{"formula": "wurtzite GaN", "sg": "P63mc", "case": "(Be_i + Fe_Ga) complex, charge +2, spin 5/2, about Cs symmetry, nucleus: Fe with 4 N at 1.95 to 2.10 Å, part of the defect and with the most spin", "xc": "HSE06", "remark": "transition-metal guests' couplings missed their lab check; the orbital term is left out, and may be large", "principal value of A(⁵⁷Fe) closest to zero [MHz]": -14.6, "⁵⁷Fe hyperfine coupling constant A2 (principal values A1, A2, A3 in order of magnitude) [MHz]": -14.7, "largest-magnitude principal value of the ⁵⁷Fe hyperfine tensor [MHz]": -15.1, "core spin-polarisation part of the isotropic HFCC a_iso of ⁵⁷Fe [MHz]": -27.5}